D019 Co3Pt was studied in DFT-r2SCAN, where its magnetic moment equals 1.51 Bohr magnetons per atom.

Within DFT-r2SCAN, Y4MgN3 in P63/mmc is found to have a Wulff shape elongation of 1 and a Wulff shape flatness of 1.27.

Within DFT-r2SCAN, Cu2SiS3 in Imm2 is found to have a magnetic moment of 0.00 Bohr magnetons per atom.

Hf3Si2 in P4/mbm was studied in DFT-r2SCAN, where its K_0 equals 150 GPa.

Sc3InO2 in Pmmn was studied in r2SCAN+rVV10, where its K_0 equals 83 GPa.

Within DFT-r2SCAN, Au8Ga in Immm is found to have a magnetic moment of 0.00 Bohr magnetons per atom.

Within DFT-r2SCAN, Ta3Hg2N in P4132 is found to have an average volume per atom of 15.7 A^3/atom.

Mg3CdS4 in Cmmm was studied in r2SCAN+rVV10, where its K_0 equals 83 GPa.

Within DFT-r2SCAN, ScZrPt in Pnma is found to have a magnetic moment of 0.00 Bohr magnetons per atom.

α-Li3BN2 was studied in DFT-HSE06, where its theoretical smallest direct gap equals 5.24 eV.

S-site As in CuBe2GaS4 in I-42m was studied in r2SCAN, against HSE06's band edges, where its acceptor level above the VBM equals 1.39 eV and its energy separation between the deepest defect level and the nearest band edge equals 1.39 eV.

Within DFT-HSE06, CdGa4Sb4S in R3m is found to have a theoretical smallest direct gap of 0.76 eV and a theoretical SOC-corrected band gap of 0.52 eV.

A neutral missing Se atom in Tl4Au6Se5 in P31m (Se-rich growth conditions) was studied in DFT-r2SCAN, where its E_form equals 1.40 eV.

the (100) ZrNi3Si2 surface in C2/m (ISPIN = 1) was studied in DFT-r2SCAN, where its surface energy γ equals 2.14 J m⁻².

BiCuTe2 in P3m1 was studied in r2SCAN+rVV10, where its theoretical band gap E_g equals 0.74 eV.

Within DFT-r2SCAN, Ge4Se3S in P-1 is found to have an electronic dielectric permittivity ε_el (r2SCAN meta-GGA) of 12.26.